PbSn<sub>3</sub>Ge<sub>2</sub>Si<sub>2</sub> (Fmm2) by DFT (LDA) => DOS near E<sub>F</sub> (about ±0.4 eV) 0.153 states/eV per atom, mixing energy relative to Sn<sub>2</sub>GeSi and Pb<sub>2</sub>GeSi in the Pmm2 structure 13.01 meV per atom
Ga<sub>9</sub>Ta<sub>2</sub>Zr (C2/m) by DFT-PBE => DOS near E<sub>F</sub> (about ±0.4 eV) 0.216 states/eV per atom
Hf<sub>4</sub>CN<sub>3</sub> (I4/mmm) by DFT (r2SCAN) => DOS near E<sub>F</sub> (about ±0.4 eV) 0.237 states/eV per atom
AgPTe<sub>3</sub> (C2/m) by DFT (r2SCAN) => DOS near E<sub>F</sub> (about ±0.4 eV) 0.177 states/eV per atom
SbVS4 (P-6m2), Pb substituting for Sb, 1 in 4 by vdW-DF-cx => DOS near E<sub>F</sub> (about ±0.4 eV) 0.595 states/eV per atom, spin polarization around the Fermi energy -9.40 %, maximum site-projected spin moment 0.426 Bohr magnetons
Ru3IrO8 (R-3), F substituting for O (next to 3 Ru), 1 in 16 by DFT-PBE => DOS near E<sub>F</sub> (about ±0.4 eV) 0.535 states/eV per atom
Al<sub>7</sub>Ni (P-1), neutral N interstitial defect (N<sub>i</sub>), supercell size: 32 atoms by DFT (LDA) => DOS near E<sub>F</sub> (about ±0.4 eV) 0.395 states/eV per atom
Sr2HfRuO6 (I4/m) by DFT-PBE (remark: doubtful: the average over energy may be far from the value at the Fermi level itself, and can even change the other way) => DOS near E<sub>F</sub> (about ±0.4 eV) 0.283 states/eV per atom, spin polarization around the Fermi energy -70.69 %